## Mn15FeV4N20 [P4/m]
r2SCAN results
cell volume per atom: 9 Å^3/atom

## Mo₄AgB₄Sb [P222₁]
r2SCAN results
cell volume per atom: 13 Å^3/atom